First-principles data

rev-vdW-DF2//r2SCAN+rVV10 run on a-HfO2 with an OH site density of 6.7 sites/nm², reaction Hf(NMe2)4 → HfC8H24N4(H)* (in which the surface's O-H bond parts, with what it took from the surface in brackets; Hf(NMe2)4 = tetrakis(dimethylamido)hafnium) at a full inhibitor layer of butanoic acid (bound by nPrCOOH + OH* → C4H7O2* + H2O; 5.0 per nm²), less one molecule per cell,, 1.19 nm² cell (remark: not checked against measurements; one patch of a glass that a learned potential made) finished: apparent barrier (transition state vs. separated reactants) = 0.41 eV, activation barrier relative to the adsorbed state = 1.12 eV